Within r2SCAN+D3(BJ)+SOC, an iodine atom occupying a selenium lattice site (I<sub>Se</sub>) in HgCu<sub>2</sub>GeS<sub>2</sub>Se<sub>2</sub> (space group C2, No. 5) (1/8 substitution) (remark: doubtful: it includes the strain energy of another functional's geometry) is found to have a substitution energy E<sub>sub</sub> of 1.04 eV.

Within MACE-MPA-0 (machine-learned potential), an oxygen atom occupying a nitrogen lattice site (O<sub>N</sub>) (next to 1 Ge and 3 Si) in ordered Sn<sub>0.5</sub>GeSi<sub>1.5</sub>N<sub>4</sub> (space group R-3m, No. 166) (1/16 substitution) is found to have a substitution energy E<sub>sub</sub> of -2.29 eV.